First-principles data

formula & symmetry & case & method & electronic density of states near the Fermi level (within about 0.4 eV) [states/eV per atom] \\
\hline
Ti$_{2}$TaMo$_{6}$ & C2/m & point defect V$_\text{Ti}^{0}$, 27 atoms per supercell & HSE & 0.624 \\
Pd$_{4}$Zn$_{2}$GaSn & P4/mmm & point defect Al$_\text{Zn}$ (14-fold site), sublattice concentration 1/8 & HSE & 0.280 \\
La$_{4}$SbN$_{2}$ & P2$_{1}$/m & point defect V$_\text{Sb}^{0}$, 28 atoms per supercell & TM & 0.727 \\
Ba$_{2}$Mg$_{6}$Ga$_{3}$ & P31m & point defect Sn$_\text{Ga}$, sublattice concentration 1/9 & v2-sregTM & 0.640 \\
RhCu$_{2}$In & P4/mmm & point defect Co$_\text{Rh}$, sublattice concentration 1/8 & HSE & 0.205 \\
ZrP & R3m & - & r²SCAN & 0.264 \\
SrMgAl$_{3}$ & I$\bar{4}$m2 & point defect V$_\text{Al}^{0}$ (4-fold site), 45 atoms per supercell & r²SCAN & 0.323 \\
pentaniobium trisilicide & P6$_{3}$/mcm & point defect As$_\text{Nb}$ (8-fold site), sublattice concentration 1/20 & HSE & 0.513 \\